Ti$_2$VSi$_3$ (space group Amm2, no. 38), under biaxial strain of -0.5% in the (010) plane
functional: AM05
cell volume per atom: 13.5 Å³/atom

VCu$_2$ (space group Immm, no. 71)
functional: PET-OMat-S (machine-learned potential)
bulk modulus B: 160 GPa

PtPdSi$_2$ (space group R3m, no. 160)
functional: PET-OMat-S (machine-learned potential)
bulk modulus B: 142 GPa

In$_2$BiTe (space group R$\bar{3}$m, no. 166)
functional: LDA
formation energy per atom: -0.13 eV atom⁻¹

TiHf2VO8 (space group C222), -1% biaxial strain in the (100) plane
functional: CHGNet 0.3.0 (machine-learned potential)
strain energy: 1.211 meV per atom
average in-plane stress (σ$_{xx}$ + σ$_{yy}$)/2 (tensile > 0): -1.448 GPa

Ba$_3$SnS$_4$ (space group Pmm2, no. 25)
functional: LDA
remark: doubtful: it includes the strain energy of another functional's geometry
formation energy per atom: -1.76 eV atom⁻¹

BaSb$_2$O$_6$ (space group P$\bar{3}$1m, no. 162)
functional: PBEsol
formation energy per atom: -2.02 eV atom⁻¹

AlBAs2 (space group R3m)
functional: PBEsol
bulk modulus B: 91 GPa

Ni$_2$Ge (space group P6$_3$/mmc, no. 194), uniaxial [11$\bar{2}$0] strain of +0.8%
functional: r2SCAN
electronic density of states near the Fermi level (within about 0.2 eV): 0.584 states/eV per atom
strain energy: 0.328 meV per atom
σ$_{uniaxial}$ (tensile > 0): 1.206 GPa

Ti4CrN4 (space group I4/m), +2.4% biaxial strain in the (001) plane
functional: r2SCAN
unit-cell parameter a: 6.749 angstrom
c lattice constant: 4.184 angstrom
mass per unit volume: 5.219 g cm⁻³
average nearest-neighbor distance: 2.028 angstrom
shortest Ti nearest-neighbour distance: 2.018 angstrom
distance from titanium to the furthest atom in its first coordination sphere: 2.228 angstrom

TaPd$_2$Cu (space group I4/mmm, no. 139)
functional: SCAN+rVV10
formation energy per atom: -0.35 eV atom⁻¹

NaZn2AlSe4 (space group P1)
functional: HSE06
calculated electronic band gap: 2.32 eV

α-MoB, under uniaxial strain of -4.5% in the [001] direction, other dimensions fixed
functional: PBEsol
electronic density of states near the Fermi level (within about 0.2 eV): 0.314 states/eV per atom
strain energy: 42.20 meV per atom
σ$_{uniaxial}$ (tensile > 0): -31.35 GPa

TiAsS$_4$ (space group P2/m, no. 10)
functional: r2SCAN
remark: doubtful: it includes the strain energy of another functional's geometry
formation energy per atom: -0.72 eV atom⁻¹

β-WSnO$_4$
functional: optB86b-vdW
harmonic average of the effective mass of holes over crystal directions: 4.698 m₀

Zr$_6$Co$_4$AgAu (space group I4/mmm, no. 139), uniaxial [001] strain of -0.5%
functional: HSE06
calculated electronic band gap: 0.00 eV

ordered Cr$_4$In$_{0.5}$Ga$_{0.5}$ (space group P4/m, no. 83)
functional: r2SCAN+SOC
net magnetic moment μ: 0.00 μ_B/atom

Ag$_2$Ni (space group P$\bar{3}$m1, no. 164)
functional: PBEsol
softest optical mode frequency at q = 0 (negative if unstable): 71.64 cm⁻¹
refractive index at 589 nm: 2.338
refractive index at 193 nm: 1.188
193 nm extinction coefficient: 1.522

NbAs$_2$ (space group C2/m, no. 12), under biaxial strain of -3% in the (100) plane
functional: SevenNet-l3i5+D3(BJ) (machine-learned potential)
strain energy: 20.40 meV per atom
average in-plane stress (σ$_{xx}$ + σ$_{yy}$)/2 (tensile > 0): -6.190 GPa

Ni$_3$AgSn$_2$Sb (space group Cm, no. 8), under biaxial strain of -1.5% in the (100) plane
functional: HSE06
electronic density of states near the Fermi level (within about 0.2 eV): 0.320 states/eV per atom
strain energy: 4.116 meV per atom
average in-plane stress (σ$_{xx}$ + σ$_{yy}$)/2 (tensile > 0): -2.322 GPa

WCo$_2$ (space group C2/m, no. 12), under an applied pressure of 6 GPa
functional: HSE06
electronic density of states near the Fermi level (within about 0.2 eV): 0.579 states/eV per atom

Fe$_3$CoNi$_8$ (space group C2/m, no. 12)
functional: MACE-MPA-0 (machine-learned potential)
remark: without LO-TO splitting
highest phonon wavenumber at q = 0 (without LO–TO splitting): 274 cm⁻¹

LaIrRhPt$_3$ (space group Imma, no. 74)
functional: SevenNet-l3i5 (machine-learned potential)
modulus of rigidity (Hill average): 66.11 GPa
Young's modulus E in the Hill approximation: 177.3 GPa
polycrystalline Poisson's ratio ν (Hill average): 0.341
v$_L$ (polycrystal): 4.258 km s⁻¹
shear sound speed (polycrystalline): 2.092 km s⁻¹
elastic Debye temperature θ$_D$: 263.6 K

Ga$_3$Se$_2$S (space group P3m1, no. 156), under biaxial strain of -0.75% in the (0001) plane
functional: r2SCAN+D3(BJ)
harmonic average of the effective mass of holes over crystal directions: 0.383 m₀
strain energy: 1.210 meV per atom
average in-plane stress (σ$_{xx}$ + σ$_{yy}$)/2 (tensile > 0): -1.019 GPa

Ga$_4$NP$_2$Sb (space group Pm, no. 6)
functional: HSE06
electronic density of states near the Fermi level (within about 0.2 eV): 0.076 states/eV per atom

CrPt$_2$Al (space group P4/mmm, no. 123), lattice fixed to that of CrPt$_2$Ga
functional: PBEsol
electronic density of states near the Fermi level (within about 0.4 eV): 0.480 states/eV per atom
modulus of rigidity (Hill average): 96.47 GPa
Young's modulus E in the Hill approximation: 247.9 GPa
largest atomic spin magnetic moment: 3.213 μ_B
polycrystalline Poisson's ratio ν (Hill average): 0.285
v$_L$ (polycrystal): 4.873 km s⁻¹

Fe$_7$InN$_2$ (space group Fm$\bar{3}$m, no. 225), +1.5% (001) biaxial strain, out-of-plane dimension fixed
functional: HISS
calculated electronic band gap: 0.00 eV

V3Cr2 (space group I4/mmm)
functional: SevenNet-l3i5 (machine-learned potential)
modulus of rigidity (Hill average): 52.59 GPa
Young's modulus E in the Hill approximation: 147.0 GPa
elastic stiffness c11: 350.9 GPa
elastic stiffness c12: 187.0 GPa
elastic stiffness c13: 191.0 GPa
elastic stiffness c33: 322.5 GPa

Ti$_3$PtS$_6$Se$_2$ (space group P3m1, no. 156)
functional: vdW-DF-C09
electronic density of states near the Fermi level (within about 0.4 eV): 0.292 states/eV per atom

C$_7$H$_3$IN$_4$ (space group P2$_1$, no. 4)
functional: r2SCAN+D3(BJ)
softest optical mode frequency at q = 0 (negative if unstable): 34.33 cm⁻¹

Ni$_2$SiO$_4$ spinel, uniaxial [111] strain of -0.5%
functional: HSE06
remark: doubtful: two programs disagree under PBEsol
calculated electronic band gap: 4.61 eV

Hf$_2$ZrMo$_3$N$_6$ (space group P$\bar{6}$2m, no. 189)
functional: r2SCAN
unit-cell parameter a: 5.114 angstrom
c lattice constant: 5.820 angstrom
mass per unit volume: 10.33 g cm⁻³
average nearest-neighbor distance: 2.200 angstrom